1. AcFBrI (space group R3m), sheet, 2-layer: HSE06+D3(BJ) (remark: doubtful) ionization potential 7.2 eV
2. InAl3P2Sb2 (space group P3m1), (11-20) surface plane, 6.3 Å slab: DFT (r2SCAN) ionization potential 5.4 eV
3. CsBiSTe (space group R3m), (11-20) surface plane, 10.9 Å slab: r2SCAN+D4 ionization potential 4.1 eV
4. CdGePAs (space group Cc), (010) surface, 16.5 Å film: DFT-LDA ionization potential 5.3 eV
5. CsNaPtAs2 (space group Cmcm), (100) surface plane, 13.6 Å slab: AM05 ionization potential 2.4 eV
6. Rb2TeCl2Br4 (space group I4/m), (101) surface plane, 12.2 Å slab: DFT (PBEsol) ionization potential 6.1 eV
7. barium triselenide (space group Cmcm), (001) surface plane, 5.8 Å slab: DFT (r2SCAN) ionization potential 4.9 eV
8. ScBiSb2Se6, neutral Se vacancy (site 6 of 6) in a sheet, 20-atom cell: DFT (r2SCAN) (remark: doubtful) ionization potential 5.1 eV
9. dilithium oxide (space group Fm-3m), (311) surface plane, 5.5 Å slab: DFT (r2SCAN) ionization potential 3.8 eV
10. MgPb6S7 (space group C2/m), (100) surface plane, 12.9 Å slab: DFT (r2SCAN) ionization potential 4.7 eV
11. Rb2NbO3F, (100) film, about 10 Å thick: optB88-vdW ionization potential 4.0 eV
12. Ag2Cu2TeO6 (space group C2/m), (010) surface plane, 13.2 Å slab: hybrid DFT (HSE06) (remark: not the ground state) ionization potential 5.7 eV